Simulation summary

- the gas-phase dissociative ionization e⁻ + WCl2Br → WCl2 + Br⁺ + 2 e⁻: CCSD(T)//ωB97X-D3(BJ) (remark: not checked against measurements; a ground state's spin is unsure) thermochemical threshold energy at 0 K 15.42 eV
- gas-phase dissociative electron attachment e⁻ + MgCl(OMe) → MgCl⁻ + OCH3: ωB97M-V//ωB97X-D3(BJ) (remark: not checked against measurements) thermochemical threshold energy at 0 K 2.41 eV
- GeH(CO) + H⁻ channel of DEA to gaseous GeH$_2$(CO): CCSD(T)//ωB97X-D3(BJ) (remark: not checked against measurements) thermochemical threshold energy at 0 K 2.07 eV
- the gas-phase ion-pair formation e⁻ + ZrI2 → ZrI⁺ + I⁻ + e⁻: PBE0-D3(BJ)//ωB97X-D3(BJ) (remark: not checked against measurements) thermochemical threshold energy at 0 K 7.37 eV
- dipolar dissociation (DD) channel e⁻ + BFCl$_2$ → Cl⁻ + [BFCl]⁺ + e⁻ (gas phase): B2GP-PLYP-D3(BJ)//ωB97X-D3(BJ) (remark: not checked against measurements) thermochemical threshold energy at 0 K 9.42 eV
- gas-phase dissociative ionization e⁻ + Sn(O)Me2 → SnMe2⁺ + O + 2 e⁻: r2SCAN-D4//ωB97X-D3(BJ) (remark: not checked against measurements) thermochemical threshold energy at 0 K 11.35 eV
- Ir(CO)$_2$ + H⁻ channel of DEA to gaseous IrH(CO)$_2$: PBE0-D3(BJ)//ωB97X-D3(BJ) (remark: not checked against measurements; includes a large, rough spin-orbit shift) thermochemical threshold energy at 0 K 2.18 eV
- electron-induced dipolar dissociation of gaseous BCl$_2$(O$_2$CH) into BCl$_2$⁺ and O$_2$CH⁻: PBE0-D3(BJ)//ωB97X-D3(BJ) (remark: not checked against measurements) thermochemical threshold energy at 0 K 9.46 eV
- gas-phase dissociative electron attachment e⁻ + BH2Ph → BHPh⁻ + H: CCSD(T)//ωB97X-D3(BJ) (remark: not checked against measurements) thermochemical threshold energy at 0 K 3.85 eV
- gas-phase dissociative ionization e⁻ + Rh(hfac)(C2H4)2 → Rh(hfac)(C2H4) + C2H4⁺ + 2 e⁻, hfac: hexafluoroacetylacetonato: ωB97M-V//ωB97X-D3(BJ) (remark: not checked against measurements) thermochemical threshold energy at 0 K 11.91 eV
- the gas-phase dissociative ionization e⁻ + NiF(dmamp) → Ni(dmamp) + F⁺ + 2 e⁻, dmamp: 1-dimethylamino-2-methyl-2-propoxo: B2GP-PLYP-D3(BJ)//ωB97X-D3(BJ) (remark: not checked against measurements; spin-contaminated; an electronic state is unsure) thermochemical threshold energy at 0 K 23.32 eV
- the gas-phase dissociative ionization e⁻ + WCl5(NHMe2) → WCl5⁺ + HNMe2 + 2 e⁻: B2GP-PLYP-D3(BJ)//ωB97X-D3(BJ) (remark: not checked against measurements) thermochemical threshold energy at 0 K 9.85 eV
- gas-phase electron-impact dissociative ionization Mo(O$_2$CH)$_2$ + e⁻ → O$_2$CH⁺ (rearranged) + Mo(O$_2$CH) + 2e⁻: CCSD(T)//ωB97X-D3(BJ) (remark: not checked against measurements) thermochemical threshold energy at 0 K 13.10 eV
- dissociation of an isolated SnOCl2 molecule into SnCl2 and O⁻ upon capture of a free electron: ωB97M-V//ωB97X-D3(BJ) (remark: not checked against measurements) thermochemical threshold energy at 0 K 0.71 eV
- gas-phase dissociative ionization e⁻ + TiCp(NMe2)3 → TiCp(NMe2)2 + NMe2⁺ + 2 e⁻: PBE0-D3(BJ)//ωB97X-D3(BJ) (remark: not checked against measurements; a ground state's spin is unsure; the ion is taken intact, though it has a lower isomer) thermochemical threshold energy at 0 K 11.31 eV
- the gas-phase dissociative electron attachment e⁻ + MoOF2 → MoF2⁻ + O: ωB97M-V//ωB97X-D3(BJ) (remark: not checked against measurements; a ground state's spin is unsure) thermochemical threshold energy at 0 K 5.36 eV
- reaction GeBrI(g) + e⁻ → GeBr⁺(g) + I(g) + 2e⁻: B2GP-PLYP-D3(BJ)//ωB97X-D3(BJ) (remark: not checked against measurements) thermochemical threshold energy at 0 K 10.03 eV
- gas-phase dissociative electron attachment e⁻ + MoCp(CO)2(NO) → Mo(CO)2(NO) + Cp⁻: PBE0-D3(BJ)//ωB97X-D3(BJ) (remark: not checked against measurements; the double hybrid and the other functionals disagree) thermochemical threshold energy at 0 K 3.21 eV
- gas-phase dissociative ionization e⁻ + IrCp(NH3) → IrCp⁺ + NH3 + 2 e⁻: B2GP-PLYP-D3(BJ)//ωB97X-D3(BJ) (remark: not checked against measurements) thermochemical threshold energy at 0 K 7.99 eV
- the gas-phase ion-pair formation e⁻ + IrClBr2 → IrBr2⁺ + Cl⁻ + e⁻: ωB97M-V//ωB97X-D3(BJ) (remark: not checked against measurements; a ground state's spin is unsure) thermochemical threshold energy at 0 K 8.59 eV
- the gas-phase dissociative electron attachment e⁻ + InH2(AsH3) → InH2⁻ + AsH3: CCSD(T)//ωB97X-D3(BJ) (remark: not checked against measurements) thermochemical threshold energy at 0 K -1.17 eV
- electron-impact polar dissociation of CdF gas to F⁻ + Cd⁺: CCSD(T)//ωB97X-D3(BJ) (remark: not checked against measurements) thermochemical threshold energy at 0 K 8.06 eV
- the gas-phase dissociative electron attachment e⁻ + SbH2Me → SbHMe⁻ + H: r2SCAN-D4//ωB97X-D3(BJ) (remark: not checked against measurements) thermochemical threshold energy at 0 K 1.73 eV
- gas-phase reaction e + W(CO)$_4$(NH$_3$) → CO⁺ + W(CO)$_3$(NH$_3$) + 2e: r2SCAN-D4//ωB97X-D3(BJ) (remark: not checked against measurements) thermochemical threshold energy at 0 K 15.89 eV
- gas-phase dissociative electron attachment e⁻ + Rh(C5Me5)(CO) → Rh(CO)⁻ + C5Me5: r2SCAN-D4//ωB97X-D3(BJ) (remark: not checked against measurements; a ground state's spin is unsure) thermochemical threshold energy at 0 K 1.58 eV
- the gas-phase dissociative electron attachment e⁻ + 4-NCC6H4NH2 → C7H5N2⁻ (SMILES N#Cc1ccc([NH])cc1) + H, parent molecule: 4-aminobenzonitrile: CCSD(T)//ωB97X-D3(BJ) (remark: not checked against measurements) thermochemical threshold energy at 0 K 1.48 eV
- gas-phase dissociative ionization e⁻ + nHexNH2 → CH3CH2CH2CH2CH2CH2NH + H⁺ + 2 e⁻, parent molecule: hexylamine: CCSD(T)//ωB97X-D3(BJ) thermochemical threshold energy at 0 K 17.83 eV
- dissociative electron capture by gaseous Hf(O)H to give HfH⁻ and atomic oxygen: B2GP-PLYP-D3(BJ)//ωB97X-D3(BJ) (remark: not checked against measurements) thermochemical threshold energy at 0 K 7.72 eV
- gas-phase electron-impact dissociative ionization WHCl + e⁻ → Cl⁺ + WH + 2e⁻: PBE0-D3(BJ)//ωB97X-D3(BJ) (remark: not checked against measurements) thermochemical threshold energy at 0 K 17.29 eV
- gas-phase dissociative electron attachment e⁻ + iPrCpH → C5H5⁻ (SMILES [C]1=CC=CC1) + iPr, parent molecule: 1-isopropylcyclopentadiene: B2GP-PLYP-D3(BJ)//ωB97X-D3(BJ) (remark: not checked against measurements) thermochemical threshold energy at 0 K 3.22 eV
- the gas-phase dissociative ionization e⁻ + TaCl3(NEtMe) → TaCl2(NEtMe) + Cl⁺ + 2 e⁻: ωB97M-V//ωB97X-D3(BJ) (remark: not checked against measurements; a ground state's spin is unsure; spin-contaminated) thermochemical threshold energy at 0 K 17.59 eV
- electron-induced dipolar dissociation of gaseous AlH$_2$(SH) into AlH$_2$⁺ and SH⁻: PBE0-D3(BJ)//ωB97X-D3(BJ) (remark: not checked against measurements) thermochemical threshold energy at 0 K 9.03 eV